rev-vdW-DF2 gives a neighbouring Nb_Mo + P_S defect pair in a free-standing 2H-MoS₂ monolayer (remark: not checked against measurements) a binding energy (positive if they attract) (between neutral defects) of 0.03 eV.